Crystal & Space group & Method & Result & lab value \\
\hline
lanthanum copper nitride (LaCuN$_{3}$) & R-3m & r2SCAN meta-GGA & mass per unit volume 6.910 g/cm^3; average nearest-neighbour interatomic distance 2.104 angstrom; a-axis length 5.494 angstrom; c-axis length 6.743 angstrom; mean distance d$_{avg}$ of the 2 nearest atoms from the N site 1.944 angstrom & - \\
germanium(II) oxide & P6$_{3}$mc & r2SCAN+rVV10 & mass per unit volume 4.716 g/cm^3; average nearest-neighbour interatomic distance 1.933 angstrom; a-axis length 3.641 angstrom; c-axis length 10.87 angstrom; mean distance d$_{avg}$ of the 4 nearest atoms from the Ge site 2.111 angstrom & - \\
Zr12In2SnBi & Fm-3 & r2SCAN meta-GGA & mass per unit volume 7.567 g/cm^3; average nearest-neighbour interatomic distance 2.894 angstrom; a-axis length 11.32 angstrom; mean distance d$_{avg}$ of the 12 nearest atoms from the Sn site 3.133 angstrom & - \\
cubic double perovskite barium ferromolybdate & - & r2SCAN meta-GGA & mass per unit volume 6.607 g/cm^3; average nearest-neighbour interatomic distance 2.147 angstrom; a-axis length 8.068 angstrom; mean distance d$_{avg}$ of the 12 nearest atoms from the Ba site 2.853 angstrom & a = 8.06 Å (double perovskite) \\